Simulation summary

Crystal, Symmetry, Theory, Result
MnFeIr4 intermetallic, "P4/mmm, tetragonal", r2SCAN, "largest local moment 3.42 μB; magnetisation μ_0M 0.00 T; Fermi-level spin polarization magnitude 0.0 %; lowest energy among non-FM spin configurations, referenced to FM -250 meV per magnetic atom"
potassium copper iron oxide K3Cu2FeO4, "P4_2/n, tetragonal", r2SCAN, "largest local moment 3.68 μB; magnetisation μ_0M 0.00 T; lowest energy among non-FM spin configurations, referenced to FM -5 meV per magnetic atom"